First-principles data

amorphous SiO2 of low density, one Kr atom
functional: r2SCAN on r2SCAN+rVV10 geometries
remark: not checked against measurements; the glass is a bond-switching model
solution energy at the lowest site (from the free gas, negative if bound, median over 5 cells): -0.08 eV

porous carbon-doped oxide (SiCOH) with a methyl-to-silicon ratio of 2:3 (Si27C18O45H54 supercell), one He atom
functional: r2SCAN+rVV10
remark: not checked against measurements; the glass is a bond-switching model
solution energy at the lowest site (from the free gas, negative if bound, median over 5 cells): -0.03 eV
solution energy at the lowest site with zero-point energy (from the free gas, negative if bound, median over 5 cells): -0.01 eV

a-SiOCN (11 at.% H, Si40O40N18C10H14 supercell), one Cl2 molecule
functional: rev-vdW-DF2 on r2SCAN+rVV10 geometries
remark: not checked against measurements; the glass is a bond-switching model; for the intact gas, which may also react with the glass
solution energy at the lowest site (from the free gas, negative if bound, median over 5 cells): -0.69 eV

carbon-doped oxide (SiCOH) with one CH3 per Si (amorphous Si22C22O33H66 model), one He atom
functional: r2SCAN+rVV10
remark: not checked against measurements; the glass is a bond-switching model
solution energy at the lowest site (from the free gas, negative if bound, median over 5 cells): -0.03 eV
solution energy at the lowest site with zero-point energy (from the free gas, negative if bound, median over 5 cells): -0.01 eV

a-Si:H supercell of composition H12Si108 (hydrogen atomic fraction 10%), one HCl molecule
functional: rev-vdW-DF2 on r2SCAN+rVV10 geometries
remark: not checked against measurements; a learned potential made the glass; for the intact gas, which may also react with the glass
solution energy at the lowest site (from the free gas, negative if bound, median over 5 cells): -0.17 eV

amorphous SiO2 (OH/Si = 1/6, modeled as Si36O75H6), one H2 molecule
functional: PBE0-D3(BJ) on r2SCAN+rVV10 geometries
remark: not checked against measurements; the glass is a bond-switching model
solution energy at the lowest site (from the free gas, negative if bound, median over 5 cells): -0.15 eV

amorphous Si-O-C network in which 9% of the atoms are C and none are H (model stoichiometry Si42C10O64), one HCl molecule
functional: r2SCAN+rVV10
remark: not checked against measurements; the glass is a bond-switching model; for the intact gas, which may also react with the glass
solution energy at the lowest site (from the free gas, negative if bound, median over 5 cells): -0.49 eV
solution energy at the lowest site with zero-point energy (from the free gas, negative if bound, median over 5 cells): -0.45 eV

amorphous SiCN:H with a hydrogen content of 21 at.% (simulation cell Si46N32C26H28), one Kr atom
functional: PBE0-D3(BJ) on r2SCAN+rVV10 geometries
remark: not checked against measurements; the glass is a bond-switching model; in some cells counted from a lower form of the glass
solution energy at the lowest site (from the free gas, negative if bound, median over 5 cells): -0.30 eV